First-principles data

Rh(CH3C(O)CHC(CH2)O)(acac)2 adsorbed on Rh(111) precovered with 15.9 Si per nm² (1.57 nm² cell, acac: acetylacetonate) was studied in rev-vdW-DF2, where its shortest bond from adsorbate Rh to surface Si equals 2.23 Å, its shortest bond from adsorbate C to surface Si equals 1.96 Å, its shortest bond from adsorbate O to surface Si equals 1.66 Å, its longest C-C bond length within the adsorbate equals 1.53 Å, its longest C-O bond length within the adsorbate equals 1.45 Å and its longest Rh-O bond length within the adsorbate equals 2.35 Å.
Within rev-vdW-DF2, RhCl2 adsorbed at the Si-terminated (011) face of MnP-structured RhSi, with axes b < a < c (remark: some starts fell apart, so it may be short-lived) is found to have a shortest bond from adsorbate Rh to surface Si of 2.22 Å, a shortest bond from adsorbate Rh to surface Rh of 2.65 Å, a shortest bond from adsorbate Cl to surface Rh of 2.60 Å and a longest Rh-Cl bond length within the adsorbate of 2.37 Å.